DFT results

compound & system & theory & remark & result \\
\hline
unsupported (101) nanosheet comprising 6 cationic layers of t-ZrO$_2$ (P42/nmc) & Miller indices referred to a 3.6 × 3.6 × 5.2 Å cell, clean surface & r2SCAN+rVV10 & not checked against measurements & average Bader charge per cation in cation layer 1 from each surface, both sides averaged 2.67 e; average Bader charge per cation in cation layer 2 from each surface, both sides averaged 2.69 e; average Bader charge per cation in cation layer 3 from each surface, both sides averaged 2.69 e \\
polar o-phase (Pca21) Hf$_{0.5}$Zr$_{0.5}$O$_2$ (111) film with 5 layers of metal ions and vacuum on both sides & polar direction c, Hf/Zr/Hf/Zr plane sequence, each surface loses 4 O per 45 Å² cell and gains 2 F per O lost & r2SCAN+rVV10 & not checked against measurements & average cation Bader charge in cation layer 1 (counted from the positive polar surface) 2.73 e; average cation Bader charge in cation layer 2 (counted from the positive polar surface) 2.68 e; average cation Bader charge in cation layer 3 (counted from the positive polar surface) 2.67 e; average cation Bader charge in cation layer 4 (counted from the positive polar surface) 2.68 e; average cation Bader charge in cation layer 5 (counted from the positive polar surface) 2.75 e \\
freestanding nanosheet of polar Pmn2_1-phase HfO$_2$ with (101) faces and 6 cation layers & indexed to lattice parameters 3.4, 5.1 and 3.8 Å, each 26 Å² cell with 1 additional F⁻ on the positive surface and an equal number of F on O sites of the negative surface & r2SCAN+rVV10 & not checked against measurements; it may have no barrier to the lower form; only metastable & average cation Bader charge in cation layer 1 (counted from the positive polar surface) 2.63 e; average cation Bader charge in cation layer 2 (counted from the positive polar surface) 2.67 e; average cation Bader charge in cation layer 3 (counted from the positive polar surface) 2.66 e; average cation Bader charge in cation layer 4 (counted from the positive polar surface) 2.65 e; average cation Bader charge in cation layer 5 (counted from the positive polar surface) 2.65 e; average cation Bader charge in cation layer 6 (counted from the positive polar surface) 2.63 e \\